Relaxed structures from a DFT study of the aqueous cleavage of the Si-O bond of Si(CH2OH)(OH)2-OSiH3 (a cluster model of a low-k film or a silane's monolayer) by OH⁻; 3 further explicit waters

They can include metastable forms and fragments. Learned potentials proposed many of the starting structures.

The reactants' complex (1 C, 15 H, 8 O and 2 Si atoms, charge -1, singlet), relaxed in B3LYP-D4 in a continuum of water:
26
pbc="F F F"
O 2.27 0.674 -1.347
C 1.135 -0.077 -1.832
Si -0.425 0.158 -0.797
O -0.205 -0.308 0.719
O -1.688 -0.59 -1.558
O -0.821 1.767 -0.889
Si -0.323 3.255 -0.414
O -1.924 -3.256 -0.971
O -1.237 1.161 2.677
O 2.337 -0.089 1.367
O -0.722 -2.779 1.42
H 2.422 0.44 -0.406
H 1.388 -1.153 -1.909
H 0.947 0.267 -2.862
H -1.463 -3.211 -0.092
H -1.79 -1.561 -1.399
H 0.589 3.166 0.753
H 0.389 3.932 -1.528
H -1.51 4.064 -0.044
H -1.349 -3.798 -1.531
H -0.847 0.618 1.931
H -0.591 1.865 2.829
H 2.434 0.686 1.939
H 1.346 -0.18 1.215
H 0.128 -3.223 1.555
H -0.49 -1.827 1.174

The products' complex (1 C, 15 H, 8 O and 2 Si atoms, charge -1, singlet), relaxed in B3LYP-D4 in a continuum of water:
26
pbc="F F F"
O -0.219 3.306 1.934
C -1.129 2.904 0.895
Si -0.515 1.494 -0.175
O -1.665 1.206 -1.317
O -0.292 0.154 0.758
O 0.556 -1.839 -0.614
Si 0.878 -3.317 -0.046
O 0.244 0.897 3.311
O 0.913 1.946 -0.859
O 2.308 -0.218 -1.715
O -1.315 -1.264 -2.378
H -0.053 2.537 2.522
H -1.293 3.786 0.253
H -2.119 2.648 1.318
H -1.63 0.315 -1.759
H 0.058 -0.684 0.283
H 0.658 -3.419 1.429
H 2.294 -3.727 -0.293
H 0.019 -4.367 -0.676
H 0.06 0.455 2.446
H 1.484 1.214 -1.217
H -0.495 0.646 3.886
H 1.683 -0.909 -1.335
H 2.256 -0.33 -2.676
H -0.616 -1.577 -1.724
H -2.069 -1.858 -2.249

An intermediate (1 C, 15 H, 8 O and 2 Si atoms, charge -1, singlet), relaxed in B3LYP-D4 in a continuum of water:
26
pbc="F F F"
O -1.391 -1.748 -1.01
C -0.857 -0.458 -1.381
Si -0.926 0.874 -0.021
O 0.372 0.896 1.089
O -2.216 1.968 0.106
O -0.056 1.999 -1.081
Si 1.413 2.677 -1.167
O 0.774 -3.039 0.173
O -1.847 -0.235 1.084
O -0.624 -2.213 2.54
O 2.451 -0.826 0.472
H -1.854 -1.575 -0.162
H 0.193 -0.594 -1.689
H -1.391 -0.082 -2.273
H 1.42 -2.296 0.216
H -2.043 2.774 -0.402
H 1.49 3.502 -2.404
H 1.711 3.574 -0.015
H 2.508 1.667 -1.239
H 0.009 -2.663 -0.323
H -0.09 -2.601 1.814
H -2.712 0.106 1.349
H -1.117 -1.488 2.087
H 0.145 0.446 1.917
H 2.885 -0.513 -0.336
H 1.753 -0.153 0.655
